Sr2CdPAs in Cmc21 was studied in PBEsol, where its hole conductivity effective mass (directional harmonic mean) equals 0.283 m₀.